First-principles data

With DFT (r2SCAN), we obtain for monoclinic NiCu3 [P2/m] (remark: elastically unstable) an elastic constant (C11) of 339 GPa, an elastic constant (C12) of 84.7 GPa, an elastic constant (C13) of 110 GPa, an elastic constant (C22) of 316 GPa, an elastic constant (C23) of 130 GPa and an elastic constant (C33) of 295 GPa.
Calculations on Nb3VTe6 [P6322] with r2SCAN+rVV10 yield a sizes of spin moments (with spin-orbit coupling, V) of 2.13 μB and a net spin moment (with spin-orbit coupling) of 2.07 μB per formula unit.